Calculated properties

MS-PBEl run on Mo3ZrSe6Te2 (P3m1) finished: DOS within ~0.4 eV of EF = 0.509 states/eV per atom
r²SCAN run on HgCuAgGeTe4 (I-4), +1.6% uniaxial strain along [110], other dimensions held finished: strain energy per atom = 1.640 meV/atom, uniaxial stress σ (positive in tension) = 1.166 GPa
SevenNet-0 (machine-learned potential) run on RuIrNi4Al2C (P4/mmm) finished: mean atomic volume = 11.8 A^3/atom
r²SCAN run on Ca2NCl (R-3m) finished: lowest optical phonon frequency at Γ (imaginary shown as negative) = 134.3 cm^-1